Calculated properties

LDA gives In4AlP4Sb (Imm2) (+0.75% uniaxial strain along [010]) an average volume per atom of 25.4 A^3/atom.
MGGAC gives Al3 Fe2 Ru1 (P4/mmm, tetragonal) a net magnetic moment μ of 0.59 μB per atom.